Compound & System & Method & Remark & d(Mo_ads–Si_surf), shortest [Å] & Shortest Mo(adsorbate)–Mo(surface) bond length [Å] \\
\hline
atomic Mo adsorbed on Si-terminated Mo3Si(110) precovered with 5.9 Si per nm² & 1.35 nm² cell & rev-vdW-DF2 & the surface itself rearranges & 2.43 & 2.49 \\